Task: estimate the r²SCAN result for InTiC [P4/nmm].
Answer: formation energy -0.63 eV per atom

Q: What does r²SCAN give for VCrBC [Cmcm]?
A: The formation energy is -0.53 eV per atom.